Task: estimate the harmonic transition-state theory on optB88-vdW//rev-vdW-DF2 result for the surface reaction NO(ads) → N(ads) + O(ads) on Al/Ni-terminated NiAl(110) (remark: the same calculation in rev-vdW-DF2 missed its lab check on barriers).
Answer: log10 kf(200 °C) in s⁻¹ 10.9, log10 kf(300 °C) in s⁻¹ 11.2, log10 kf(400 °C) in s⁻¹ 11.5 and lg(k_rev/s⁻¹) at 300 °C, site-normalised, unit coverages -11.8

Q: What does harmonic transition-state theory on r2SCAN+rVV10//rev-vdW-DF2 give for the surface step CH3C* + O* → CH2C* + OH* on the (111) face of rhodium (remark: the same calculation in rev-vdW-DF2 missed its lab check on barriers; the slab's lower magnetic state isn't used)?
A: The lg(kf/s⁻¹) at 200 °C, site-normalised, unit coverages is -2.0, the lg(kf/s⁻¹) at 300 °C, site-normalised, unit coverages is 0.5, the lg(kf/s⁻¹) at 400 °C, site-normalised, unit coverages is 2.4 and the lg(k_rev/s⁻¹) at 300 °C, site-normalised, unit coverages is 4.3.

Task: estimate the harmonic transition-state theory on rev-vdW-DF2 result for the loss of one H atom from adsorbed CH3C(O)CHCHC(CC)CC to the Ru(10-11) surface, leaving CH2C(O)CHCHC(CC)CC* and H* (remark: this method missed its lab check on barriers; the barrier may be far too high, as the path may not begin at the reactant's lowest pose).
Answer: log10 kf(200 °C) in s⁻¹ 7.8, log10 kf(300 °C) in s⁻¹ 8.7, log10 kf(400 °C) in s⁻¹ 9.3 and lg(k_rev/s⁻¹) at 300 °C, site-normalised, unit coverages 4.1

Task: estimate the harmonic transition-state theory on RPBE//rev-vdW-DF2 result for the reaction MoCp(CO)* → Mo(Cp)* + CO* on Mo(111).
Answer: log10 kf(200 °C) in s⁻¹ 13.0, log10 kf(300 °C) in s⁻¹ 13.1, log10 kf(400 °C) in s⁻¹ 13.1 and lg(k_rev/s⁻¹) at 300 °C, site-normalised, unit coverages 5.4

Q: What does harmonic transition-state theory on r2SCAN+rVV10//rev-vdW-DF2 give for the reaction SiH3* → SiH2* + H* on Ni/Si-terminated NiSi(111) (remark: the same calculation in rev-vdW-DF2 missed its lab check on barriers)?
A: The log10 kf(200 °C) in s⁻¹ is 9.4, the log10 kf(300 °C) in s⁻¹ is 9.9, the log10 kf(400 °C) in s⁻¹ is 10.3 and the lg(k_rev/s⁻¹) at 300 °C, site-normalised, unit coverages is 5.9.

Q: What does harmonic transition-state theory on rev-vdW-DF2 give for the reaction Ru(CH3C(O)CC(CH3)O)(acac)* → Ru(acac)* + CH3C(O)CC(CH3)O* on Ru/Si-terminated CsCl-type RuSi(110) (acac: acetylacetonate) (remark: this method missed its lab check on barriers; the saddle has no imaginary mode on a rigid slab)?
A: The log10 kf(200 °C) in s⁻¹ is 2.5, the log10 kf(300 °C) in s⁻¹ is 4.5, the log10 kf(400 °C) in s⁻¹ is 5.9 and the lg(k_rev/s⁻¹) at 300 °C, site-normalised, unit coverages is 3.5.

Task: estimate the harmonic transition-state theory on RPBE//rev-vdW-DF2 result for CH2NH(ads) → CHNH(ads) + H(ads) on ε-TaN(10-11) (N termination).
Answer: log10 kf(200 °C) in s⁻¹ 7.3, log10 kf(300 °C) in s⁻¹ 8.3, log10 kf(400 °C) in s⁻¹ 9.0, lg(k_rev/s⁻¹) at 300 °C, site-normalised, unit coverages 2.9 and log10 of the reactive sticking probability at 300 °C 0.0

Q: What does harmonic transition-state theory on rev-vdW-DF2 give for the surface step CH3NC(CH3)O* + O* → CH3C(O)NCH2* + OH* on the (111) face of iridium (remark: this method missed its lab check on barriers)?
A: The lg(kf/s⁻¹) at 200 °C, site-normalised, unit coverages is -2.5, the lg(kf/s⁻¹) at 300 °C, site-normalised, unit coverages is 0.1, the lg(kf/s⁻¹) at 400 °C, site-normalised, unit coverages is 1.9 and the lg(k_rev/s⁻¹) at 300 °C, site-normalised, unit coverages is 2.0.